Computed values

When ZnC₃H₉P₂O₆N·H₂O (#2) is calculated with HSE06+D3, the magnetic moment per atom is 0.00 μB/atom. We ran r2SCAN+rVV10 on Lu₇Mn₉Te₃₂ (#99) and found that its magnetic moment per atom is 0.10 μB/atom. When Cd₂Hf₇O₁₆ (#148) is calculated with DFT (r2SCAN), the magnetic moment per atom is 0.00 μB/atom. We ran hybrid DFT (HSE06) on Be₄Se₃S (#215) and found that its atomic volume is 16.3 Å^3/atom.